crystal & symmetry & case & theory & result \\
\hline
TaMgLaCaO6 & #7 & - & DFT-r2SCAN & r2SCAN Boltzmann-transport lattice thermal conductivity κl along the best-conducting direction at 300 K 3.68 W/m-K \\
NbNaS2 & #194 & - & DFT-r2SCAN & r2SCAN Boltzmann-transport lattice thermal conductivity κl along the best-conducting direction at 300 K 18.91 W/m-K \\
In3YN4 & #8 & - & DFT-r2SCAN & r2SCAN Boltzmann-transport lattice thermal conductivity κl along the best-conducting direction at 300 K 54.56 W/m-K \\
HfIn2O5 & #62 & - & DFT-r2SCAN & r2SCAN Boltzmann-transport lattice thermal conductivity κl along the best-conducting direction at 300 K 2.80 W/m-K \\
ordered Mg0.2Zn0.8Se & #82 & temperature: 300, grain: 20 & DFT-r2SCAN & r2SCAN Boltzmann-transport lattice thermal conductivity κl along the best-conducting direction at 300 K 13.21 W/m-K; isotopically pure average lattice thermal conductivity at 300 K (r2SCAN, BTE) 13.34 W/m-K; 4ph scattering rate Γ_4ph normalised by the total rate for heat-carrying modes at 300 K (BTE with r2SCAN force constants) 13.0 %; phonon mean free path at 50% cumulative lattice thermal conductivity at 300 K (BTE, r2SCAN) 213.6 nm; lattice thermal conductivity κa at 300 K from r2SCAN BTE calculations 13.21 W/m-K; b-axis κl at T = 300 K obtained by solving the BTE with the r²SCAN functional 13.21 W/m-K \\
GaAgTe2 & #122 & - & r²SCAN+rVV10 & r2SCAN Boltzmann-transport lattice thermal conductivity κl along the best-conducting direction at 300 K 1.59 W/m-K \\
HgKSbS3 & #15 & - & DFT-r2SCAN & r2SCAN Boltzmann-transport lattice thermal conductivity κl along the best-conducting direction at 300 K 0.65 W/m-K \\
TaInBa2O6 & #225 & - & DFT-r2SCAN & r2SCAN Boltzmann-transport lattice thermal conductivity κl along the best-conducting direction at 300 K 6.65 W/m-K \\
SnCdTeO6 & #149 & - & DFT-r2SCAN & r2SCAN Boltzmann-transport lattice thermal conductivity κl along the best-conducting direction at 300 K 9.41 W/m-K; lattice thermal conductivity enhancement on isotopic purification at 300 K (r2SCAN) 2.08 % \\
LiSbO3 & R3c & - & DFT-r2SCAN & r2SCAN Boltzmann-transport lattice thermal conductivity κl along the best-conducting direction at 300 K 22.38 W/m-K \\
Ta3KO8 & #14 & - & DFT-r2SCAN & r2SCAN Boltzmann-transport lattice thermal conductivity κl along the best-conducting direction at 300 K 3.20 W/m-K \\
PdSrTeO6 & #163 & temperature: 300 & r²SCAN+rVV10 & r2SCAN Boltzmann-transport lattice thermal conductivity κl along the best-conducting direction at 300 K 11.69 W/m-K; isotopically pure average lattice thermal conductivity at 300 K (r2SCAN, BTE) 9.55 W/m-K; 4ph scattering rate Γ_4ph normalised by the total rate for heat-carrying modes at 300 K (BTE with r2SCAN force constants) 3.9 %; phonon mean free path at 50% cumulative lattice thermal conductivity at 300 K (BTE, r2SCAN) 30.9 nm; lattice thermal conductivity κa at 300 K from r2SCAN BTE calculations 11.69 W/m-K; b-axis κl at T = 300 K obtained by solving the BTE with the r²SCAN functional 11.69 W/m-K \\
Al2ScCON & #166 & - & DFT-r2SCAN & r2SCAN Boltzmann-transport lattice thermal conductivity κl along the best-conducting direction at 300 K 32.46 W/m-K \\
SnCu2BaS4 & #152 & - & DFT-r2SCAN & r2SCAN Boltzmann-transport lattice thermal conductivity κl along the best-conducting direction at 300 K 1.90 W/m-K \\
AlCuSeS & #24 & - & r²SCAN+rVV10 & r2SCAN Boltzmann-transport lattice thermal conductivity κl along the best-conducting direction at 300 K 6.03 W/m-K \\
Al2InP3 & #9 & - & r²SCAN+rVV10 & r2SCAN Boltzmann-transport lattice thermal conductivity κl along the best-conducting direction at 300 K 26.00 W/m-K \\
CdSiAsP & #24 & - & DFT-r2SCAN & r2SCAN Boltzmann-transport lattice thermal conductivity κl along the best-conducting direction at 300 K 9.18 W/m-K; isotopically pure average lattice thermal conductivity at 300 K (r2SCAN, BTE) 8.94 W/m-K; 4ph scattering rate Γ_4ph normalised by the total rate for heat-carrying modes at 300 K (BTE with r2SCAN force constants) 11.0 %; phonon mean free path at 50% cumulative lattice thermal conductivity at 300 K (BTE, r2SCAN) 304.4 nm; lattice thermal conductivity κa at 300 K from r2SCAN BTE calculations 9.18 W/m-K; b-axis κl at T = 300 K obtained by solving the BTE with the r²SCAN functional 8.82 W/m-K \\
orthorhombic Sr2Si & - & - & DFT-r2SCAN & r2SCAN Boltzmann-transport lattice thermal conductivity κl along the best-conducting direction at 300 K 1.65 W/m-K \\
HfCs2S3 & #63 & - & r²SCAN+rVV10 & r2SCAN Boltzmann-transport lattice thermal conductivity κl along the best-conducting direction at 300 K 1.24 W/m-K; increase in lattice thermal conductivity on isotopic purification at 300 K (dispersion-corrected r2SCAN) 1.47 % \\
TaGaSr2O6 & #87 & - & DFT-r2SCAN & r2SCAN Boltzmann-transport lattice thermal conductivity κl along the best-conducting direction at 300 K 5.25 W/m-K \\
Hf7CeO16 & #1 & - & DFT-r2SCAN & r2SCAN Boltzmann-transport lattice thermal conductivity κl along the best-conducting direction at 300 K 6.45 W/m-K \\
MgS & F-43m & - & r²SCAN+rVV10 & r2SCAN Boltzmann-transport lattice thermal conductivity κl along the best-conducting direction at 300 K 41.91 W/m-K \\
Sc2GeTe4 & #12 & temperature: 300 & r²SCAN+rVV10 & r2SCAN Boltzmann-transport lattice thermal conductivity κl along the best-conducting direction at 300 K 1.92 W/m-K; isotopically pure average lattice thermal conductivity at 300 K (r2SCAN, BTE) 1.45 W/m-K; 4ph scattering rate Γ_4ph normalised by the total rate for heat-carrying modes at 300 K (BTE with r2SCAN force constants) 15.3 %; phonon mean free path at 50% cumulative lattice thermal conductivity at 300 K (BTE, r2SCAN) 16.9 nm; lattice thermal conductivity κa at 300 K from r2SCAN BTE calculations 1.07 W/m-K; b-axis κl at T = 300 K obtained by solving the BTE with the r²SCAN functional 1.92 W/m-K \\
SnCdAg2Se3S & #7 & temperature: 300 & r²SCAN+rVV10 & r2SCAN Boltzmann-transport lattice thermal conductivity κl along the best-conducting direction at 300 K 0.43 W/m-K; isotopically pure average lattice thermal conductivity at 300 K (r2SCAN, BTE) 0.36 W/m-K; 4ph scattering rate Γ_4ph normalised by the total rate for heat-carrying modes at 300 K (BTE with r2SCAN force constants) 36.2 %; phonon mean free path at 50% cumulative lattice thermal conductivity at 300 K (BTE, r2SCAN) 6.0 nm; lattice thermal conductivity κa at 300 K from r2SCAN BTE calculations 0.33 W/m-K; b-axis κl at T = 300 K obtained by solving the BTE with the r²SCAN functional 0.31 W/m-K \\
Y2HfS5 & Pnma & - & r²SCAN+rVV10 & r2SCAN Boltzmann-transport lattice thermal conductivity κl along the best-conducting direction at 300 K 4.27 W/m-K; increase in lattice thermal conductivity on isotopic purification at 300 K (dispersion-corrected r2SCAN) 0.91 % \\
LaCN2Cl & #11 & - & DFT-r2SCAN & r2SCAN Boltzmann-transport lattice thermal conductivity κl along the best-conducting direction at 300 K 4.23 W/m-K \\
m-ZrO2 & - & - & DFT-r2SCAN & r2SCAN Boltzmann-transport lattice thermal conductivity κl along the best-conducting direction at 300 K 11.65 W/m-K \\
Ga2ZnGeN4 & #31 & temperature: 300, grain: 20 & DFT-r2SCAN & r2SCAN Boltzmann-transport lattice thermal conductivity κl along the best-conducting direction at 300 K 97.76 W/m-K; isotopically pure average lattice thermal conductivity at 300 K (r2SCAN, BTE) 100.50 W/m-K; 4ph scattering rate Γ_4ph normalised by the total rate for heat-carrying modes at 300 K (BTE with r2SCAN force constants) 3.7 %; phonon mean free path at 50% cumulative lattice thermal conductivity at 300 K (BTE, r2SCAN) 585.0 nm; lattice thermal conductivity κa at 300 K from r2SCAN BTE calculations 88.46 W/m-K; b-axis κl at T = 300 K obtained by solving the BTE with the r²SCAN functional 90.47 W/m-K \\
BeMgTe2 & #122 & - & DFT-r2SCAN & r2SCAN Boltzmann-transport lattice thermal conductivity κl along the best-conducting direction at 300 K 16.74 W/m-K \\
Mg2BaSb2 & #164 & - & r²SCAN+rVV10 & r2SCAN Boltzmann-transport lattice thermal conductivity κl along the best-conducting direction at 300 K 7.66 W/m-K \\
BeAg2SiTe4 & #121 & temperature: 300 & DFT-r2SCAN & r2SCAN Boltzmann-transport lattice thermal conductivity κl along the best-conducting direction at 300 K 2.17 W/m-K; isotopically pure average lattice thermal conductivity at 300 K (r2SCAN, BTE) 1.94 W/m-K; 4ph scattering rate Γ_4ph normalised by the total rate for heat-carrying modes at 300 K (BTE with r2SCAN force constants) 17.4 %; phonon mean free path at 50% cumulative lattice thermal conductivity at 300 K (BTE, r2SCAN) 27.6 nm; lattice thermal conductivity κa at 300 K from r2SCAN BTE calculations 2.17 W/m-K; b-axis κl at T = 300 K obtained by solving the BTE with the r²SCAN functional 2.17 W/m-K \\
ordered Mg0.4Cd0.6Te0.2S0.8 & #119 & - & DFT-r2SCAN & r2SCAN Boltzmann-transport lattice thermal conductivity κl along the best-conducting direction at 300 K 5.49 W/m-K \\